Simulation summary

vdW-DF2 gives Cl replacing C (Cl$_\text{C}$) (site 2 of 2) in Ta$_{5}$Ga$_{2}$C$_{3}$ (space group No. 166) (doped with 16.7% chlorine) a D(E) averaged from about 0.4 eV below to about 0.4 eV above E$_{F}$ of 0.379 states/eV per atom.
HSE03 predicts that W$_{2}$Sn$_{2}$S$_{7}$Se (space group No. 8) has a D(E) averaged from about 0.4 eV below to about 0.4 eV above E$_{F}$ of 0.242 states/eV per atom.
r2SCAN+SOC predicts that TiPd$_{14}$Sn (space group No. 123) has a D(E) averaged from about 0.4 eV below to about 0.4 eV above E$_{F}$ of 0.929 states/eV per atom.
LAK predicts that a neutral missing Cu atom (v$_\text{Cu}$) in NiCuAl$_{4}$ (space group No. 164) (simulation box of 24 atoms) has a D(E) averaged from about 0.4 eV below to about 0.4 eV above E$_{F}$ of 0.363 states/eV per atom.
PBEsol gives Re replacing Cr (Re$_\text{Cr}$) in Cr$_{2}$GaC MAX phase (space group No. 194) (1-in-16 replacement) a D(E) averaged from about 0.4 eV below to about 0.4 eV above E$_{F}$ of 0.894 states/eV per atom, a spin polarization P close to the Fermi level of 0.46 %, a net spin magnetization integrated over the cell of 0.197 Bohr magnetons and a largest local spin magnetic moment μ$_{spin}$ of 0.252 Bohr magnetons.
rVV10 predicts that S substituting for Se (site 1 of 2) in Pd3Se4 (space group R-3m) (1 in 16) has a D(E) averaged from about 0.4 eV below to about 0.4 eV above E$_{F}$ of 0.449 states/eV per atom.
HSE06 predicts that a neutral Ag-on-Al antisite in BaAg2AlSe4 (space group I222) (32-atom cell) has a D(E) averaged from about 0.4 eV below to about 0.4 eV above E$_{F}$ of 0.325 states/eV per atom.
r2SCAN+SOC predicts that a neutral B interstitial in La8Si5As (space group I-4) (28-atom cell) has a D(E) averaged from about 0.4 eV below to about 0.4 eV above E$_{F}$ of 0.564 states/eV per atom.
r2SCAN+rVV10 gives Ti replacing Mn (Ti$_\text{Mn}$) in MoMnFeAl (space group No. 99) (1-in-8 replacement) a D(E) averaged from about 0.4 eV below to about 0.4 eV above E$_{F}$ of 0.556 states/eV per atom.
TM gives ScZr$_{2}$InN (space group No. 123) a D(E) averaged from about 0.4 eV below to about 0.4 eV above E$_{F}$ of 0.658 states/eV per atom.
PBEsol gives the neutral Zr self-interstitial (Zr$_\text{i}$) in Zr$_{2}$Cu$_{2}$Ga$_{3}$ (space group No. 11) (simulation box of 28 atoms) a D(E) averaged from about 0.4 eV below to about 0.4 eV above E$_{F}$ of 0.411 states/eV per atom.
PBEsol predicts that Hf$_{4}$Zr$_{3}$C$_{7}$ (space group No. 160) has a D(E) averaged from about 0.4 eV below to about 0.4 eV above E$_{F}$ of 0.155 states/eV per atom.